Calculated properties

Sr2HfPbO6 (P21/c), (010) surface, 5.9 Å film; HISS (remark: doubtful: it includes the strain energy of another functional's geometry); surface energy σ: 1.10 J/m2